Calculated properties

At the MGGAC level, LiLa₂AgO₂Se₂ (space group P-4m2, tetragonal) shows a hole effective mass mh* harmonically averaged over directions of 0.677 mₑ.
According to r²SCAN, ZnCd3SeS2Te (space group Cm) has a hole effective mass mh* harmonically averaged over directions of 0.297 mₑ, a highest Γ-point phonon frequency of the simulation cell of 269.5 1/cm and a ΔE_mix vs. Cm Zn₄SeS₂Te and Cm Cd₄SeS₂Te of 27.87 meV per atom.
At the TASK level, Pb₄S₃Se (space group Pmmn, orthorhombic) shows a hole effective mass mh* harmonically averaged over directions of 0.417 mₑ.
At the TASK level, Rb₂NaInF₆ (space group I4/m, tetragonal) (remark: doubtful) shows a hole effective mass mh* harmonically averaged over directions of 3.950 mₑ.